## Cd2HgZnTeSe2S (Pm)
Stillinger-Weber (force field) results
shear modulus (Hill average): 26.72 GPa
Young's modulus (Hill average): 69.39 GPa
highest zone-centre vibration of the computed cell: 409.4 cm⁻¹
energy of mixing from Cd2HgZnSe3S and Cd2HgZnTe3S in the Pmm2 structure: 8.472 meV/atom
Poisson's ratio (Hill average): 0.298
longitudinal speed of sound in a polycrystal: 3.873 km/s

## cubic SnCa6Se2S6 (Fm-3m, No. 225)
r2SCAN results
remark: without LO-TO splitting
top optical phonon: 297 cm⁻¹

## BeGaAlSe4 (I-4), -0.8% biaxial strain in the (001) plane
B3LYP+SOC results
remark: without LO-TO splitting
top optical phonon: 461 cm⁻¹

## monoclinic indium pyrosilicate (C2/m, No. 12), -1% uniaxial deformation along [001]
PBEsol results
lowest optical phonon at the zone centre (negative if imaginary): 105.6 cm⁻¹